Simulation summary

Within r²SCAN+rVV10, the band of the Si-O stretch of O bonded to Hf and Si (mixed with the Hf-O stretch of O bonded to Hf and Si; one mode per cell) at the reacting site after the step O-HfCl3* + MeOH → O-HfCl2(OMe)* + HCl (earlier: HfCl4 binds at O-H and loses Cl as HCl) on (101) surface of α-cristobalite SiO₂ with 4.9 Q³ silanols/nm² (cell area 1.6 nm²) (remark: the product may have lower forms) is found to have an average length of the stretching bonds of 1.611 angstrom, a bond-projected interatomic force constant in Cartesian coordinates of 25.1 eV/Å² and a band composition (share of the assigned motion) of 41 %.

The band of the N-H stretch of hydrogen-bonded NH2 bonded to Hf and Si (one mode per cell) at the reacting site before the step N-HfCl3* + NH3 → N-HfCl2(NH2)* + HCl (earlier: HfCl4 binds at N-H and loses Cl as HCl) on β-Si₃N₄(0001) surface terminated with 6.0 NH₂ and 6.0 NH per nm² (cell area 1.5 nm²) was studied in rev-vdW-DF2, where its average length of the stretching bonds equals 1.036 angstrom.

The band of the O-H stretch of OH bonded to Hf and Si (one mode per cell) at the reacting site before the step O-H* + O-HfCl3* → (O)2HfCl2* + HCl (earlier: HfCl4 binds at O-H and loses Cl as HCl) on silicon (100)-(2×1) surface with one OH group and one hydrogen atom per dimer and the groups lined up on one side of the row (cell area 1.2 nm²) was studied in PBEsol, where its average length of the stretching bonds equals 0.984 angstrom.

The band of the antisymmetric Ti-Cl stretch of Cl bonded to Ru and Ti (one mode per cell) at the reacting site before the step TiCl3* → TiCl2* + Cl* (earlier: TiCl4 dissociates at its bond to Cl) on bare Ru(0001) surface (cell area 1.0 nm²) was studied in rev-vdW-DF2, where its average length of the stretching bonds equals 2.323 angstrom.

Within r²SCAN+rVV10, the band of the O-H stretch of OH bonded to Ga (one mode per cell) at the reacting site after the step O-HfCl3* + H2O → O-HfCl2(OH)* + HCl (earlier: HfCl4 binds at O-H and loses Cl as HCl) on a-InGaZnO₄ terminated by OH at an areal density of 6.9 nm⁻² (cell area 1.2 nm²) (remark: one small patch, and a learned potential made the glass; other bonds also changed, which the equation doesn't show; the product may have lower forms) is found to have an average length of the stretching bonds of 0.962 angstrom and a bond-projected interatomic force constant in Cartesian coordinates of 49.8 eV/Å².